Computed values

Ni$_{3}$PdSn$_{4}$ [P2$_{1}$/m, no. 11], (001) facet by DFT (r2SCAN) (remark: on (001), O next to Sn, H to Ni and Pd) -> barrier to splitting adsorbed H2O in r2SCAN 0.77 eV, barrier to splitting gaseous H2O in r2SCAN 0.46 eV, energy of H2O's fragments side by side in r2SCAN -0.55 eV, transition-state energy for splitting H2O in r2SCAN 0.461 eV
BaCoSi$_{2}$ [Pmmn, no. 59], (001) facet by DFT (r2SCAN) (remark: on (001), O next to Ba, H to Ba and Si) -> barrier to splitting adsorbed H2O in r2SCAN 0.25 eV, energy of H2O's fragments side by side in r2SCAN -1.98 eV, transition-state energy for splitting H2O in r2SCAN -0.632 eV
Ta [Im$\bar{3}$m, no. 229], (110) facet by DFT (r2SCAN) (remark: on (110)) -> barrier to splitting adsorbed H2O in r2SCAN 0.10 eV, transition-state energy for splitting H2O in r2SCAN -0.58 eV, energy of H2O's fragments side by side in r2SCAN -3.27 eV
Zr$_{3}$GeSi [Cmmm, no. 65], (131) facet by DFT (r2SCAN) (remark: on (131), O next to Zr, H to Ge and Zr) -> barrier to splitting adsorbed H2O in r2SCAN 0.18 eV, transition-state energy for splitting H2O in r2SCAN -1.141 eV
Sr$_{3}$Ni$_{2}$Ga$_{3}$ [Cmcm, no. 63], (010) facet by DFT (r2SCAN) (remark: on (010), O next to Sr, H to Ni and Sr) -> barrier to splitting adsorbed H2O in r2SCAN 0.08 eV, transition-state energy for splitting H2O in r2SCAN -0.868 eV, energy of H2O's fragments side by side in r2SCAN -2.11 eV
Co2FeGa [Fm-3m], (110) surface by DFT (r2SCAN) (remark: on (110), nearest to Co and Fe) -> barrier to splitting adsorbed H2O in r2SCAN 0.58 eV, barrier to splitting gaseous H2O in r2SCAN 0.17 eV, energy of H2O's fragments side by side in r2SCAN -0.99 eV, transition-state energy for splitting H2O in r2SCAN 0.167 eV
LiCu$_{3}$ [I4/mmm, no. 139], (112) facet by DFT (r2SCAN) (remark: on (112), O next to Cu and Li, H to Cu) -> barrier to splitting adsorbed H2O in r2SCAN 0.88 eV, barrier to splitting gaseous H2O in r2SCAN 0.23 eV, energy of H2O's fragments side by side in r2SCAN -1.27 eV, transition-state energy for splitting H2O in r2SCAN 0.228 eV
Ta$_{5}$Rh [Cmmm, no. 65], (001) facet by DFT (r2SCAN) (remark: on the Ta7Rh4 side of (001), next to Ta) -> barrier to splitting adsorbed H2O in r2SCAN 0.22 eV, transition-state energy for splitting H2O in r2SCAN -0.879 eV, energy of H2O's fragments side by side in r2SCAN -3.14 eV